Computed values

Compound; Symmetry; System; Theory; Result
Al2PS; No. 123; spin-orbit: if heavy; DFT (r2SCAN); r2SCAN resistivity of a square wire of width 8 nm at 300 K, including any spin-orbit correction 16.8 micro-ohm cm
Mg4RhCu; P4/nbm; spin-orbit: if heavy; DFT (r2SCAN); r2SCAN resistivity of a square wire of width 8 nm at 300 K, including any spin-orbit correction 33.6 micro-ohm cm
Ag2Al7; No. 162; -; DFT (r2SCAN); "r2SCAN resistivity of a square wire of width 8 nm at 300 K, including any spin-orbit correction 12.9 micro-ohm cm; r2SCAN Drude scattering time τ of electrons at 300 K, including any SOC correction 10.6 fs; r2SCAN Ziman electron-phonon resistivity at 77 K, SOC-corrected where applicable 0.83 micro-ohm cm; plasma frequency (r2SCAN, with any SOC correction) 8.32 eV; d ln ρ_e-ph/dT at T = 300 K (r2SCAN, SOC-corrected where applicable) 0.384 % per K; resistivity along the most resistive direction divided by that along the least resistive (r²SCAN, any spin-orbit correction included) 1.04"
Ni2GaAl2; No. 164; -; DFT (r2SCAN); "r2SCAN resistivity of a square wire of width 8 nm at 300 K, including any spin-orbit correction 19.2 micro-ohm cm; r2SCAN Drude scattering time τ of electrons at 300 K, including any SOC correction 29.8 fs; r2SCAN Ziman electron-phonon resistivity at 77 K, SOC-corrected where applicable 0.58 micro-ohm cm; plasma frequency (r2SCAN, with any SOC correction) 5.34 eV; d ln ρ_e-ph/dT at T = 300 K (r2SCAN, SOC-corrected where applicable) 0.395 % per K; resistivity along the most resistive direction divided by that along the least resistive (r²SCAN, any spin-orbit correction included) 1.49"
LaBe2N2; No. 127; spin-orbit: if heavy; DFT (r2SCAN); r2SCAN resistivity of a square wire of width 8 nm at 300 K, including any spin-orbit correction 63.6 micro-ohm cm
Y4Ga2N; No. 139; -; DFT (r2SCAN); "r2SCAN resistivity of a square wire of width 8 nm at 300 K, including any spin-orbit correction 104.3 micro-ohm cm; r2SCAN Drude scattering time τ of electrons at 300 K, including any SOC correction 12.7 fs; r2SCAN Ziman electron-phonon resistivity at 77 K, SOC-corrected where applicable 15.16 micro-ohm cm; plasma frequency (r2SCAN, with any SOC correction) 2.23 eV; d ln ρ_e-ph/dT at T = 300 K (r2SCAN, SOC-corrected where applicable) 0.351 % per K; ρ_max/ρ_min over crystal directions 1.59"
Zr2AsP; No. 194; spin-orbit: if heavy; DFT (r2SCAN); r2SCAN resistivity of a square wire of width 8 nm at 300 K, including any spin-orbit correction 48.8 micro-ohm cm
Zr4BeB7; No. 187; spin-orbit: if heavy; DFT (r2SCAN); r2SCAN resistivity of a square wire of width 8 nm at 300 K, including any spin-orbit correction 25.0 micro-ohm cm
Sc3ZrN4; No. 221; spin-orbit: if heavy; DFT (r2SCAN); r2SCAN resistivity of a square wire of width 8 nm at 300 K, including any spin-orbit correction 25.3 micro-ohm cm
YNbB4; No. 191; spin-orbit: if heavy; DFT (r2SCAN); r2SCAN resistivity of a square wire of width 8 nm at 300 K, including any spin-orbit correction 21.9 micro-ohm cm
Sc2Mo7C9; No. 187; spin-orbit: if heavy; DFT (r2SCAN); r2SCAN resistivity of a square wire of width 8 nm at 300 K, including any spin-orbit correction 43.1 micro-ohm cm
Al4Si; I4/m; -; DFT (r2SCAN); "r2SCAN resistivity of a square wire of width 8 nm at 300 K, including any spin-orbit correction 11.7 micro-ohm cm; r2SCAN Drude scattering time τ of electrons at 300 K, including any SOC correction 7.3 fs; r2SCAN Ziman electron-phonon resistivity at 77 K, SOC-corrected where applicable 0.61 micro-ohm cm; plasma frequency (r2SCAN, with any SOC correction) 11.51 eV; d ln ρ_e-ph/dT at T = 300 K (r2SCAN, SOC-corrected where applicable) 0.382 % per K; resistivity along the most resistive direction divided by that along the least resistive (r²SCAN, any spin-orbit correction included) 1.02"
Sc2In2N; No. 166; -; DFT (r2SCAN); "r2SCAN resistivity of a square wire of width 8 nm at 300 K, including any spin-orbit correction 24.1 micro-ohm cm; r2SCAN Drude scattering time τ of electrons at 300 K, including any SOC correction 8.8 fs; r2SCAN Ziman electron-phonon resistivity at 77 K, SOC-corrected where applicable 3.54 micro-ohm cm; plasma frequency (r2SCAN, with any SOC correction) 5.04 eV; relative temperature coefficient of the electron-phonon resistivity, d(ln ρ)/dT, at 300 K 0.377 % per K; resistivity along the most resistive direction divided by that along the least resistive (r²SCAN, any spin-orbit correction included) 5.35"
Ti2Ge; No. 189; spin-orbit: if heavy; DFT (r2SCAN); r2SCAN resistivity of a square wire of width 8 nm at 300 K, including any spin-orbit correction 22.1 micro-ohm cm
Nb3Mo2Ru2Ga2; No. 139; spin-orbit: if heavy; DFT (r2SCAN); r2SCAN resistivity of a square wire of width 8 nm at 300 K, including any spin-orbit correction 35.3 micro-ohm cm
Nb3B2; No. 127; -; DFT (r2SCAN); "r2SCAN resistivity of a square wire of width 8 nm at 300 K, including any spin-orbit correction 18.8 micro-ohm cm; r2SCAN Drude scattering time τ of electrons at 300 K, including any SOC correction 24.5 fs; r2SCAN Ziman electron-phonon resistivity at 77 K, SOC-corrected where applicable 0.63 micro-ohm cm; plasma frequency (r2SCAN, with any SOC correction) 4.72 eV; d ln ρ_e-ph/dT at T = 300 K (r2SCAN, SOC-corrected where applicable) 0.434 % per K; resistivity along the most resistive direction divided by that along the least resistive (r²SCAN, any spin-orbit correction included) 1.70"
BaCu; No. 194; spin-orbit: if heavy; DFT (r2SCAN); r2SCAN resistivity of a square wire of width 8 nm at 300 K, including any spin-orbit correction 50.4 micro-ohm cm
Zr6CO2; No. 162; -; DFT (r2SCAN); "r2SCAN resistivity of a square wire of width 8 nm at 300 K, including any spin-orbit correction 144.7 micro-ohm cm; r2SCAN Drude scattering time τ of electrons at 300 K, including any SOC correction 4.6 fs; r2SCAN Ziman electron-phonon resistivity at 77 K, SOC-corrected where applicable 17.73 micro-ohm cm; plasma frequency (r2SCAN, with any SOC correction) 2.80 eV; relative temperature coefficient of the electron-phonon resistivity, d(ln ρ)/dT, at 300 K 0.387 % per K; resistivity along the most resistive direction divided by that along the least resistive (r²SCAN, any spin-orbit correction included) 1.09"
Pd6Zn5; No. 139; spin-orbit: if heavy; DFT (r2SCAN); r2SCAN resistivity of a square wire of width 8 nm at 300 K, including any spin-orbit correction 16.3 micro-ohm cm
ScTi2N3; P-3m1; spin-orbit: if heavy; DFT (r2SCAN); r2SCAN resistivity of a square wire of width 8 nm at 300 K, including any spin-orbit correction 34.9 micro-ohm cm
Ni3Ga2Ge; No. 191; spin-orbit: if heavy; DFT (r2SCAN); r2SCAN resistivity of a square wire of width 8 nm at 300 K, including any spin-orbit correction 10.8 micro-ohm cm
YB2C2; P4/mbm; spin-orbit: if heavy; DFT (r2SCAN); r2SCAN resistivity of a square wire of width 8 nm at 300 K, including any spin-orbit correction 34.7 micro-ohm cm
Sc2TcCu; No. 51; -; DFT (r2SCAN); "r2SCAN resistivity of a square wire of width 8 nm at 300 K, including any spin-orbit correction 38.5 micro-ohm cm; electron momentum relaxation time at 300 K (Drude model) 9.1 fs; r2SCAN Ziman electron-phonon resistivity at 77 K, SOC-corrected where applicable 5.90 micro-ohm cm; r2SCAN plasma frequency 3.86 eV; d ln ρ_e-ph/dT at T = 300 K (r2SCAN, SOC-corrected where applicable) 0.360 % per K; resistivity along the most resistive direction divided by that along the least resistive (r²SCAN, any spin-orbit correction included) 1.90"
GeB5As4; No. 82; spin-orbit: if heavy; DFT (r2SCAN); r2SCAN resistivity of a square wire of width 8 nm at 300 K, including any spin-orbit correction 40.5 micro-ohm cm